[HSE12s] Nb₂CoSi₂ (C2/m), (010)-oriented surface, 7.3 Å thick layer: workfunction = 4.55 eV
[PBEsol] Pd6SiSb2 (P-62m), (10-10) surface, 6.0 Å film: workfunction = 4.67 eV
[HSE06] NiIn₂ (Fddd), (010)-oriented surface, 9.4 Å thick layer: workfunction = 4.11 eV
[LDA] BaMgPt₂Al (I4̄m2), (100)-oriented surface, 6.4 Å thick layer: workfunction = 3.26 eV
[TM] PdNiSb (F-43m), (110) surface, 6.2 Å film: workfunction = 4.71 eV
[HSE06] TiPo (P6₃/mmc), (101̄0)-oriented surface, 9.7 Å thick layer: workfunction = 3.83 eV
[r2SCAN] Zr2TaSe6 (C2/m), sheet, 1 layer: workfunction = 5.06 eV
[PBEsol] Co₂AlSi₂ (P3̄m1), (101̄0)-oriented surface, 13.5 Å thick layer: workfunction = 4.83 eV
[PBEsol] Nb2Mo (I4/mmm), (100) surface, 8.0 Å film: workfunction = 3.85 eV
[r2SCAN] AuIn (P63/mmc), (10-10) surface, 11.2 Å film: workfunction = 4.08 eV
[r2SCAN] TaFePt₂ (I4/mmm), (100)-oriented surface, 5.7 Å thick layer: workfunction = 4.90 eV
[PBEsol] HfTiNbSn, film with its surfaces parallel to the (110) planes, approx. thickness 12 Å, Al instead of the outermost Sn: workfunction = 4.40 eV